crystal & case & functional & remark & reaction energy for cluster(N) → cluster(N−1) + isolated adatom, all adsorbed [eV] \\
\hline
5-atom Cu cluster on α-SiO$_2$(101) (cristobalite) with a surface Cl density of 4.9 nm⁻² & lowest-energy isomer identified, without surface reaction & DFT-PBEsol & the same calculation in r2SCAN+rVV10 missed its lab check; rests on an intact structure that is metastable against reacting with the surface & 2.41 \\